Q: What does LC-ωPBE-D3(BJ)/SMD//B3LYP-D4 with no outer waters give for the aqueous equilibrium [Mg(H2O)6]²⁺ + C10H12N2O8⁴⁻ ⇌ [Mg(C10H12N2O8)(H2O)]²⁻ + 5 H2O (ligand, in any protonation state: ethylenediaminetetraacetate) (remark: the same calculation in ωB97M-V/SMD missed its lab check; the method's mean absolute error on like measurements is 10.4 log units)?
A: The log10 of the complex formation constant at 25 °C is 37.7.

Task: estimate the PBE0-D3(BJ)/SMD//B3LYP-D4 with no outer waters result for the complexation equilibrium [VO(H2O)5]²⁺ + C2O4²⁻ ⇌ [VO(C2O4)(H2O)3] + 2 H2O in water (ligand, in any protonation state: oxalate) (remark: the same calculation in ωB97M-V/SMD missed its lab check; the method's mean absolute error on like measurements is 10.0 log units).
Answer: log10 of the complex formation constant at 25 °C 22.2

Task: estimate the PBE0-D3(BJ)/SMD//B3LYP-D4 with 12 explicit outer waters result for the anation of aqueous [InI(H2O)5]²⁺ by I⁻ yielding [InI2(H2O)4]⁺ + H2O (remark: the same calculation in ωB97M-V/SMD missed its lab check; the method's mean absolute error on like measurements is 3.3 log units).
Answer: log10 of the complex formation constant at 25 °C 0.6

Task: estimate the DLPNO-CCSD(T)/CBS//B3LYP-D4 plus ωB97M-V/SMD solvation with no outer waters result for the aqueous-phase ligand exchange [Cu(H2O)4]⁺ + C7H3NO4²⁻ → [Cu(C7H3NO4)(H2O)]⁻ + 3 H2O (ligand, in any protonation state: dipicolinate) (remark: the same calculation in ωB97M-V/SMD missed its lab check; the method's mean absolute error on like measurements is 9.5 log units).
Answer: log10 of the complex formation constant at 25 °C 15.8

Q: What does DLPNO-CCSD(T)/CBS//B3LYP-D4 plus ωB97M-V/SMD solvation with no outer waters give for the aqueous equilibrium [Au(C2H3N3)(H2O)]⁺ + C2H3N3 ⇌ [Au(C2H3N3)2]⁺ + H2O (ligand, in any protonation state: 1,2,4-triazole) (remark: the same calculation in ωB97M-V/SMD missed its lab check; the method's mean absolute error on like measurements is 9.5 log units)?
A: The log10 of the complex formation constant at 25 °C is 9.3.

Q: What does ωB97M-V/C-PCM//B3LYP-D4 with no outer waters give for the reaction [Al(H2O)6]³⁺ + C9H6NO⁻ ⇌ [Al(C9H6NO)(H2O)4]²⁺ + 2 H2O in aqueous solution (ligand, in any protonation state: 8-hydroxyquinolinate) (remark: the same calculation in ωB97M-V/SMD missed its lab check)?
A: The log10 of the complex formation constant at 25 °C is 33.0.

Q: What does r²SCAN-D4/SMD//B3LYP-D4 with no outer waters give for the aqueous conversion of [Au(NH2OH)(H2O)]⁺ and NH2OH into [Au(NH2OH)2]⁺ and H2O (ligand, in any protonation state: hydroxylamine) (remark: the same calculation in ωB97M-V/SMD missed its lab check; the method's mean absolute error on like measurements is 10.1 log units)?
A: The log10 of the complex formation constant at 25 °C is 10.2.

Task: estimate the r²SCAN-D4/SMD//B3LYP-D4 with 12 explicit outer waters result for the reaction [Fe(C3H4N2)(H2O)5]²⁺ + C3H4N2 ⇌ [Fe(C3H4N2)2(H2O)4]²⁺ + H2O in aqueous solution (ligand, in any protonation state: imidazole) (remark: the same calculation in ωB97M-V/SMD missed its lab check; the method's mean absolute error on like measurements is 2.9 log units).
Answer: log10 of the complex formation constant at 25 °C 1.0

Task: estimate the PBE0-D3(BJ)/SMD//B3LYP-D4 with no outer waters result for [Ce(H2O)8]³⁺ + NO3⁻ ⇌ [Ce(NO3)(H2O)7]²⁺ + H2O in water (ligand, in any protonation state: nitrate) (remark: the same calculation in ωB97M-V/SMD missed its lab check; the method's mean absolute error on like measurements is 10.0 log units).
Answer: log10 of the complex formation constant at 25 °C 2.3

Q: What does r²SCAN-D4/SMD//B3LYP-D4 with 12 explicit outer waters give for [Ce(H2O)8]³⁺ + C2H3O3⁻ ⇌ [Ce(C2H3O3)(H2O)7]²⁺ + H2O in water (ligand, in any protonation state: glycolate) (remark: the same calculation in ωB97M-V/SMD missed its lab check; the method's mean absolute error on like measurements is 2.9 log units; Ce's f orbital was held fixed, which can move it by several kJ/mol)?
A: The log10 of the complex formation constant at 25 °C is 3.1.

Q: What does r²SCAN-D4/SMD//B3LYP-D4 with 12 explicit outer waters give for [Sn(C2H3O2)(H2O)3]⁺(aq) + C2H3O2⁻(aq) ⇌ [Sn(C2H3O2)2(H2O)2](aq) + H2O (ligand, in any protonation state: acetate) (remark: the same calculation in ωB97M-V/SMD missed its lab check; the method's mean absolute error on like measurements is 2.9 log units)?
A: The log10 of the complex formation constant at 25 °C is 1.9.

Task: estimate the r²SCAN-D4/SMD//B3LYP-D4 with 12 explicit outer waters result for the aqueous equilibrium [Ru(C2H3O2)(H2O)5]⁺ + C2H3O2⁻ ⇌ [Ru(C2H3O2)2(H2O)4] + H2O (ligand, in any protonation state: acetate) (remark: the same calculation in ωB97M-V/SMD missed its lab check; the method's mean absolute error on like measurements is 2.9 log units).
Answer: log10 of the complex formation constant at 25 °C 4.9

Task: estimate the PBE0-D3(BJ)/SMD//B3LYP-D4 with no outer waters result for the aqueous-phase ligand exchange between [CeF3(H2O)4] and F⁻ yielding [CeF4(H2O)3]⁻ + H2O (remark: the same calculation in ωB97M-V/SMD missed its lab check; the method's mean absolute error on like measurements is 10.0 log units).
Answer: log10 of the complex formation constant at 25 °C 10.3

Q: What does ωB97M-V/SMD//B3LYP-D4 with no outer waters give for the aqueous equilibrium [Co(H2O)6]³⁺ + C10H12N2O8⁴⁻ ⇌ [Co(C10H12N2O8)]⁻ + 6 H2O (ligand, in any protonation state: ethylenediaminetetraacetate) (remark: this method missed its lab check; the method's mean absolute error on like measurements is 9.3 log units)?
A: The log10 of the complex formation constant at 25 °C is 86.9 and the standard Gibbs free energy of reaction at 25 °C is -495.8 kJ mol⁻¹.

Q: What does r²SCAN-D4/SMD//B3LYP-D4 with no outer waters give for [Pd(C2H3O2)(H2O)3]⁺(aq) + C2H3O2⁻(aq) ⇌ [Pd(C2H3O2)2(H2O)2](aq) + H2O (ligand, in any protonation state: acetate) (remark: the same calculation in ωB97M-V/SMD missed its lab check; the method's mean absolute error on like measurements is 10.1 log units)?
A: The log10 of the complex formation constant at 25 °C is 12.5.

Q: What does r²SCAN-D4/SMD//B3LYP-D4 with 12 explicit outer waters give for the aqueous equilibrium [Ag(H2O)4]⁺ + C10H12N2O8⁴⁻ ⇌ [Ag(C10H12N2O8)(H2O)]³⁻ + 3 H2O (ligand, in any protonation state: ethylenediaminetetraacetate) (remark: the same calculation in ωB97M-V/SMD missed its lab check; the method's mean absolute error on like measurements is 2.9 log units)?
A: The log10 of the complex formation constant at 25 °C is 17.9.

Q: What does PBE0-D3(BJ)/SMD//B3LYP-D4 with 12 explicit outer waters give for the aqueous equilibrium [Pt(H2O)4]²⁺ + I⁻ ⇌ [PtI(H2O)3]⁺ + H2O (remark: the same calculation in ωB97M-V/SMD missed its lab check; the method's mean absolute error on like measurements is 3.3 log units)?
A: The log10 of the complex formation constant at 25 °C is 7.9.

Q: What does PBE0-D3(BJ)/SMD//B3LYP-D4 with 12 explicit outer waters give for the aqueous equilibrium [Pb(H2O)6]²⁺ + C10H12N2O8⁴⁻ ⇌ [Pb(C10H12N2O8)]²⁻ + 6 H2O (ligand, in any protonation state: ethylenediaminetetraacetate) (remark: the same calculation in ωB97M-V/SMD missed its lab check; the method's mean absolute error on like measurements is 3.3 log units)?
A: The log10 of the complex formation constant at 25 °C is 30.2.

Task: estimate the ωB97M-V/C-PCM//B3LYP-D4 with no outer waters result for the aqueous complexation of the [Pd(C2H4NO2)(H2O)2]⁺ cation by the C2H4NO2⁻ anion to produce [Pd(C2H4NO2)2] + 2 H2O (ligand, in any protonation state: glycinate) (remark: the same calculation in ωB97M-V/SMD missed its lab check; a structure keeps a stray imaginary mode).
Answer: log10 of the complex formation constant at 25 °C 25.9

Q: What does r²SCAN-D4/SMD//B3LYP-D4 with 12 explicit outer waters give for the aqueous complexation of the [Ce(C2H4NO2)2(H2O)5]⁺ cation by the C2H4NO2⁻ anion to produce [Ce(C2H4NO2)3(H2O)3] + 2 H2O (ligand, in any protonation state: glycinate) (remark: the same calculation in ωB97M-V/SMD missed its lab check; the method's mean absolute error on like measurements is 2.9 log units; Ce's f orbital was held fixed, which can move it by several kJ/mol)?
A: The log10 of the complex formation constant at 25 °C is -0.5.

Task: estimate the ωB97M-V/SMD//B3LYP-D4 with 12 explicit outer waters result for the aqueous equilibrium [Ag(S2O3)(H2O)]⁻ + S2O3²⁻ ⇌ [Ag(S2O3)2]³⁻ + H2O (ligand, in any protonation state: thiosulfate) (remark: this method missed its lab check; the method's mean absolute error on like measurements is 2.5 log units).
Answer: log10 of the complex formation constant at 25 °C 9.7 and standard Gibbs free energy of reaction at 25 °C -55.6 kJ mol⁻¹

Task: estimate the ωB97M-V/C-PCM//B3LYP-D4 with no outer waters result for the aqueous complexation of the [Ga(C2H4NO2)2(H2O)2]⁺ cation by the C2H4NO2⁻ anion to produce [Ga(C2H4NO2)3] + 2 H2O (ligand, in any protonation state: glycinate) (remark: the same calculation in ωB97M-V/SMD missed its lab check).
Answer: log10 of the complex formation constant at 25 °C 22.2

Task: estimate the ωB97M-V/SMD//B3LYP-D4 with 12 explicit outer waters result for the reaction [Ce(H3SiO4)(H2O)7]²⁺ + H3SiO4⁻ ⇌ [Ce(H3SiO4)2(H2O)6]⁺ + H2O in aqueous solution (ligand, in any protonation state: silicate) (remark: this method missed its lab check; the method's mean absolute error on like measurements is 2.5 log units).
Answer: log10 of the complex formation constant at 25 °C 4.0 and standard Gibbs free energy of reaction at 25 °C -22.7 kJ mol⁻¹

Q: What does r²SCAN-D4/SMD//B3LYP-D4 with 12 explicit outer waters give for the aqueous equilibrium [Ni(H2PO4)2(H2O)4] + H2PO4⁻ ⇌ [Ni(H2PO4)3(H2O)3]⁻ + H2O (ligand, in any protonation state: phosphate) (remark: the same calculation in ωB97M-V/SMD missed its lab check; the method's mean absolute error on like measurements is 2.9 log units)?
A: The log10 of the complex formation constant at 25 °C is 1.2.

Task: estimate the ωB97M-V/SMD//B3LYP-D4 with 12 explicit outer waters result for the aqueous equilibrium [Au(C2H3O2)(H2O)] + C2H3O2⁻ ⇌ [Au(C2H3O2)2]⁻ + H2O (ligand, in any protonation state: acetate) (remark: this method missed its lab check; the method's mean absolute error on like measurements is 2.5 log units).
Answer: log10 of the complex formation constant at 25 °C 1.6 and standard Gibbs free energy of reaction at 25 °C -9.2 kJ mol⁻¹

Task: estimate the r²SCAN-D4/SMD//B3LYP-D4 with 12 explicit outer waters result for the aqueous complexation of the [Sn(C2H4NO2)(H2O)2]⁺ cation by the C2H4NO2⁻ anion to produce [Sn(C2H4NO2)2] + 2 H2O (ligand, in any protonation state: glycinate) (remark: the same calculation in ωB97M-V/SMD missed its lab check; the method's mean absolute error on like measurements is 2.9 log units).
Answer: log10 of the complex formation constant at 25 °C 3.8

Task: estimate the ωB97M-V/SMD//B3LYP-D4 with no outer waters result for the aqueous equilibrium [Au(C3H3O4)(OH)(H2O)2]⁺ + C3H2O4²⁻ ⇌ [Au(C3H2O4)2]⁻ + 3 H2O (ligand, in any protonation state: malonate) (remark: this method missed its lab check; the method's mean absolute error on like measurements is 9.3 log units).
Answer: log10 of the complex formation constant at 25 °C 28.2 and standard Gibbs free energy of reaction at 25 °C -160.8 kJ mol⁻¹

Q: What does ωB97M-V/C-PCM//B3LYP-D4 with no outer waters give for the reaction [Bi(C3H4N2)(H2O)7]³⁺ + C3H4N2 ⇌ [Bi(C3H4N2)2(H2O)6]³⁺ + H2O in aqueous solution (ligand, in any protonation state: imidazole) (remark: the same calculation in ωB97M-V/SMD missed its lab check)?
A: The log10 of the complex formation constant at 25 °C is 5.3.

Q: What does PBE0-D3(BJ)/SMD//B3LYP-D4 with 12 explicit outer waters give for the reaction [Ag(C3H4N2)(OH)] + C3H3N2⁻ ⇌ [Ag(C3H3N2)2]⁻ + H2O in aqueous solution (ligand, in any protonation state: pyrazole) (remark: the same calculation in ωB97M-V/SMD missed its lab check; the method's mean absolute error on like measurements is 3.3 log units)?
A: The log10 of the complex formation constant at 25 °C is 5.7.

Task: estimate the r²SCAN-D4/SMD//B3LYP-D4 with 12 explicit outer waters result for the aqueous equilibrium [Cr(C6H4O2)(H2O)4]⁺ + C6H4O2²⁻ ⇌ [Cr(C6H4O2)2(H2O)2]⁻ + 2 H2O (ligand, in any protonation state: catecholate) (remark: the same calculation in ωB97M-V/SMD missed its lab check; the method's mean absolute error on like measurements is 2.9 log units).
Answer: log10 of the complex formation constant at 25 °C 16.4

Q: What does LC-ωPBE-D3(BJ)/SMD//B3LYP-D4 with no outer waters give for [Ce(H3SiO4)(H2O)7]³⁺ + H3SiO4⁻ ⇌ [Ce(H3SiO4)2(H2O)6]²⁺ + H2O in water (ligand, in any protonation state: silicate) (remark: the same calculation in ωB97M-V/SMD missed its lab check; the method's mean absolute error on like measurements is 10.4 log units)?
A: The log10 of the complex formation constant at 25 °C is 20.8.

Q: What does PBE0-D3(BJ)/SMD//B3LYP-D4 with no outer waters give for the aqueous equilibrium [Rh(H2O)6]³⁺ + C2H2N3⁻ ⇌ [Rh(C2H3N3)(OH)(H2O)4]²⁺ + H2O (ligand, in any protonation state: 1,2,4-triazole) (remark: the same calculation in ωB97M-V/SMD missed its lab check; the method's mean absolute error on like measurements is 10.0 log units)?
A: The log10 of the complex formation constant at 25 °C is 30.0.